With LAK + Landauer transport, we obtain for 7 atomic layers of Ti-terminated rocksalt TiN(111) between CsCl-type RuAl(110) leads (layers given from bottom to top, coincidence supercell of 6:10:6 surface cells, strain ≤ 1.6%, close-packed directions rotated by 19° then 19° from one crystal to the next) (remark: the same calculation in r2SCAN missed its lab check on sharp joins of pure metals; an idealized interface) an area-specific resistance of 3.47 fΩ m², a R̄ of 82.6 % and a ballistic Landauer conductance per unit area of 0.2378 ×10¹⁵ S/m².
With DFT-LDA, we obtain for wurtzite GaN doped with 25% In on the cation sites (0 GPa, Ga36In12N48 quasirandom supercell, single configuration, one polar domain) (remark: not checked against measurements) a 33 component of the piezoelectric stress tensor e of 0.95 C m⁻², a 31 component of the piezoelectric stress tensor e of -0.52 C m⁻², a 15 component of the piezoelectric stress tensor e of -0.36 C m⁻² and an e31,f of -0.80 C m⁻².
Calculations on SiGe:Sn (F-43m, N_Sn = 8.7×10²⁰ cm⁻³, 3.7% of Si sites) (long-range-ordered alloy, regularly spaced neutral dopants, constrained to the pristine r2SCAN cell, no SO coupling) with r²SCAN (remark: not checked against measurements) yield a VBM energy of the doped crystal relative to the pristine VBM, after alignment at the host cores of 0.052 eV, a retained spectral weight at the valence band maximum (VBM) of 97 %, a proportion of the VBM wavefunction residing on Sn of 4.8 %, an energy shift of the bottom of the conduction band on doping, with the cores of the host atoms lined up of 0.003 eV, a band-unfolding weight of the CBM state of 99 % and a percentage contribution of tin to the conduction band minimum (CBM) of 2.0 %.
With HSE, we obtain for Mo interstitial inside the layer of free-standing monolayer 2H-MoSe2 (remark: the defect holds the carrier little better than the perfect sheet does; the same atoms are lower as another defect; such values missed their lab check) a double acceptor level (-1/-2) above Ev of 2.29 eV, a double acceptor level (-1/-2) below Ec of -0.32 eV and a Fermi-level position of the -1/-2 charge-state transition, with the vacuum level as zero of -3.43 eV.